Q: What does DFT (PBEsol) give for HfTiNbN3 (Imm2)?
A: The cell length a is 3.086 angstrom, the unit cell dimension b is 4.358 angstrom, the lattice constant c is 9.320 angstrom, the volumetric mass density is 9.574 g/cm³, the average nearest-neighbour interatomic distance is 2.156 angstrom and the shortest Hf–neighbor distance in the first coordination shell is 2.168 angstrom.

Q: What does r2SCAN meta-GGA give for KSn2Cl5 (I4/mcm) (at 2 GPa)?
A: The average volume per atom is 25.5 Å^3/atom.

Q: What does TPSS give for Pb2ZrTiO6 (PZT 50/50) (Pmm2) (remark: doubtful: it includes the strain energy of another functional's geometry)?
A: The ΔHf is -2.45 eV per atom.

Q: What does HSE06@PBE give for Ga3AlP4 (P-4m2)?
A: The theoretical minimum direct band gap is 2.283 eV.